Computed values

| compound | symmetry | system | theory | length of the most stretched Mo–Mo bond at 12.5% tensile strain [Å] | length of the most stretched Mo–Mo bond at 15% tensile strain [Å] | length of the most stretched Mo–Mo bond at 17.5% tensile strain [Å] | length of the most stretched Mo–Mo bond at 20% tensile strain [Å] |
|---|---|---|---|---|---|---|---|
| Mo | Im-3m | in tension along [111], other stresses relaxed | r2SCAN | 3.070 | 3.139 | 3.207 | 3.275 |